Calculated properties

| formula | case | method | remark | integrated s spin density within the atom's PAW sphere [electrons] | p-projected spin density integrated over the atomic PAW sphere [electrons] | d-projected spin population within the atomic PAW sphere [electrons] |
|---|---|---|---|---|---|---|
| a-InGaZnO₄ obtained at a quenching rate of 270 K ps⁻¹ | In atom (neighbours O at 2.14, 2.16, 2.25 and 2.27 Å; nearest metal Ga at 3.06 Å; 2.02 Å from the defect) with the most spin in its sphere at an O vacancy with one H 3.7 Å away (charge 0; as H on metal; the missing O was bonded to 2 In and 1 Ga; the metals nearest to the vacant site are In at 2.0 Å, Zn at 2.2 Å, Zn at 2.6 Å, Zn at 2.7 Å and Ga at 2.9 Å) | r²SCAN | a learned potential made the glass; it may ionize in a larger cell | 0.186 | 0.067 | 0.001 |